Simulation summary

With r2SCAN, we obtain for niobium(II) oxide (space group Pm-3m) an energy given off on taking up solid Ni of 0.25 eV per Ni atom and a mass that the first step takes up as Ni of 53.9 %.